- hexagonal Au2VCS (P-6m2, no. 187): DFT-PBE volume per atom 17.2 Å³ per atom